rutile SnO2 in P42/mnm, Al on Sn's site next to Ta on Sn's site, charge +1, spin 1/2, about Cs symmetry, nucleus: Sn with 6 O at 2.05 to 2.10 Å, 4.64 Å from the atom with the most spin, mean of 2 alike
functional: DFT-HSE06
remark: the isotropic part lacks core polarization
Fermi contact term of the ¹¹⁹Sn hyperfine interaction: 28.9 MHz
¹¹⁹Sn dipolar hyperfine coupling T (A∥ = a_iso + 2T): -1.55 MHz